Computed values

compound, symmetry, method, result
Er2BaTe4, Pnma, r2SCAN+rVV10, hole mass (along a) 0.24 m_e; hole mass (along c) 0.91 m_e; hole mass (along b) 1.5 m_e
GdHPo, P-6m2, r2SCAN meta-GGA, hole mass (in the ab plane) 0.41 m_e; hole mass (along c) 2.0 m_e
Ag2BaF4, I41/a, r2SCAN meta-GGA, hole mass (in the ab plane) 7.4 m_e; hole mass (along c) 24 m_e
CuZnPdO4, Imma, r2SCAN meta-GGA, hole mass (along c) 2.0 m_e; hole mass (along b) 5.7 m_e; hole mass (along a) 7.2 m_e
C13H13NO3S, P-1, r2SCAN+rVV10, hole mass (at 10° from [101]) 4.9 m_e; hole mass (at 16° from the normal to the ac plane) 18 m_e
Al2InN3, Cc, r2SCAN meta-GGA, hole mass (at 5° from [101]) 0.75 m_e; hole mass (at 5° from [10−1]) 2.8 m_e; hole mass (along b) 11 m_e
NaBr11, P-1, r2SCAN+rVV10, hole mass (at 24° from [01−1]) 1.1 m_e; hole mass (at 17° from the normal to the bc plane) 3.0 m_e; hole mass (at 10° from [011]) 10 m_e
NpTlH2Cl8, P-1, r2SCAN+rVV10, hole mass (along [1−10]) 40 m_e